Calculated properties

Crystal; Symmetry; Case; Functional; Remark; Result
gaseous HfCl2(OH); -; name: dichloro(hydroxo)hafnium; G0W0@ωB97X-D3(BJ)//ωB97X-D3(BJ); not checked against measurements; "binding energy of occupied level 7 (counted from the highest, with levels of like energy grouped) 13.4 eV; binding energy of occupied level 8 (counted from the highest, with levels of like energy grouped) 17.9 eV; binding energy of occupied level 9 (counted from the highest, with levels of like energy grouped) 24.5 eV; binding energy of occupied level 10 (counted from the highest, with levels of like energy grouped) 30.9 eV"
Al7BN8; Cm; Se on N's site, an ordered alloy, on the 2a site with 1 B + 3 Al neighbours at a mean 1.83 Å; r²SCAN; "this charge state isn't settled; may be far off, from a poor partition"; "Bader charge of the Se atom (defect charge +1) -1.55 e; Bader charge of the Se atom (defect charge -1) -1.62 e"
NbCl5(a) → NbCl4(a) + Cl(a) on Si-terminated NbSi2(10-12) predosed to a coverage of 5.2 I atoms/nm²; -; 1.53 nm² cell; harmonic transition-state theory on optB88-vdW//rev-vdW-DF2; "the same calculation in rev-vdW-DF2 missed its lab check on clean surfaces' barriers; only an estimate, as no saddle converged; may be too fast, as any rise to the separated fragments isn't counted"; "log10 of the forward rate constant in s⁻¹ (200 °C) 9.0; log10 of the forward rate constant in s⁻¹ (300 °C) 9.4; log10 of the forward rate constant in s⁻¹ (400 °C) 9.7"
reaction Zr(CH3CH(CH2)CH3)CpCl2* → Zr(CH3C(CH2)CH3)CpCl2* + H* on Al-terminated D023-ZrAl3(110); -; -; harmonic transition-state theory on r²SCAN+rVV10//rev-vdW-DF2; "the same calculation in rev-vdW-DF2 missed its lab check on barriers; the barrier may be too low, as DFT didn't follow the whole path"; "log10 of the forward rate constant in s⁻¹ (200 °C) 8.4; log10 of the forward rate constant in s⁻¹ (300 °C) 9.2; log10 of the forward rate constant in s⁻¹ (400 °C) 9.8"
Co at the Σ27 (115)[1-10] symmetric tilt grain boundary of fcc Cu; -; substituting for Cu, 1.0 solute atoms per nm²; LDA; "may depend on the cell's size; the solute's site lies off the boundary plane"; magnetic moment of the Co solute 1.20 μB
cubic Y2O3; Ia-3; Co on Y's site, charge -2, spin 1, on the Y site with 6 O at a mean 2.28 Å, about C1 symmetry, nucleus: Co with 3 O at 2.01 to 2.09 Å, part of the defect and with the most spin; HSE06; -; "net spin on the atom (in its Voronoi cell) 2.129 electrons; net s spin on the atom (in its PAW sphere) -0.014 electrons; net p spin on the atom (in its PAW sphere) 0.008 electrons; net d spin on the atom (in its PAW sphere) 2.198 electrons"
Q³ α-cristobalite SiO2(101) surface (4.9 SiOH nm⁻²); -; band of the O-H stretch of weakly hydrogen-bonded OH bonded to Hf and Si (one mode per cell) at the reacting site after the step In-O-H* + HfCl4 → In-O-HfCl3* + HCl (earlier: InMe3 binds at O-H and loses Me as CH4, then H2O replaces the grafted group's Me with OH, releasing CH4 (twice)), 1.6 nm² cell; PBEsol; "such values missed their lab check in r2SCAN+rVV10; another conformer than in r2SCAN+rVV10; the product may have lower forms"; harmonic wavenumber 3048 cm-1
monoclinic HfO2; P21/c; F on O's site next to Lu on Hf's site, charge 0, on the O site with 3 Hf at 2.04 to 2.14 Å; r²SCAN; such values missed their lab check; "initial-state O 1s binding-energy shift from the perfect crystal (one atom 3.3 Å from the defect's centre, the higher in value of 2 sorts there) 0.07 eV; initial-state O 1s binding-energy shift from the perfect crystal (one atom 3.4 Å from the defect's centre) 0.06 eV; initial-state O 1s binding-energy shift from the perfect crystal (mean over 3 atoms 3.6 Å from the defect's centre) 0.07 eV; initial-state O 1s binding-energy shift from the perfect crystal (one atom 4.8 Å from the defect's centre) 0.20 eV; initial-state O 1s binding-energy shift from the perfect crystal (one atom 5.0 Å from the defect's centre) 0.22 eV"
CH3OH adsorbed on Rh(211) precovered with 1.7 (Cp) per nm²; -; 1.78 nm² cell; r²SCAN+rVV10//rev-vdW-DF2; "the same calculation in rev-vdW-DF2 missed its lab check on clean surfaces; the search may have missed a lower arrangement of the layer; the slab's lower magnetic state isn't used"; adsorption energy (negative if bound) -0.86 eV
2×2 In adatom structure of clean InN(0001); -; "reaction Al(CH3)3(g) → Al(CH3)2* + CH3* (dissociative adsorption; Al(CH3)2 goes to the In rest atom and CH3 to the In adatom) at an adatom and the nearest rest atom (bare In and bare In), 1.30 nm² cell"; r²SCAN+rVV10; not checked against measurements; "adsorption energy before reaction (negative if bound) -1.29 eV; reaction energy (from the separated reactants to the product) -1.02 eV"
Y; P6_3/mmc; cleavage fracture on (0001) planes, cut between atomic planes 2.85 Å apart; RPBE on rescaled r²SCAN geometries; not checked against measurements; "relaxed work of separation (both faces together, in the 1×1 cell) 1.866 J/m²; rigid work of separation (both faces together, unrelaxed) 1.879 J/m²; peak traction (in rigid separation, estimated at r2SCAN's peak opening) 7.12 GPa"
gas-phase abstraction Ni(N,N,N',N'-tetramethylethylenediamine)Cl2 + O → Ni(CH3N(CH2)CH2CH2N(CH3)CH3)Cl2 + OH; -; tmeda: tetramethylethylenediamine; r²SCAN-D4//ωB97X-D3(BJ); "the same calculation in ωB97M-V missed its lab check on transition metals' reaction enthalpies; spin-contaminated"; reaction enthalpy at 298 K -127.2 kJ/mol